compound	theory	remark	TS W···O distance (bond cleavage) [Å]	abs(ν_imag) at the TS, rigid slab [cm-1]	total net Bader charge of the adsorbed species in the TS geometry [e]	ZPE correction to the forward barrier [eV]
WO2(ads) → WO(ads) + O(ads) on the W(110) surface	rev-vdW-DF2	-	2.29	78	-1.55	-0.03
O atom transfer from adsorbed WOF3 to the Si-terminated (112) surface of tetragonal WSi2, leaving WF3*	rev-vdW-DF2	a much lower path may exist	2.78	44	-1.61	-0.02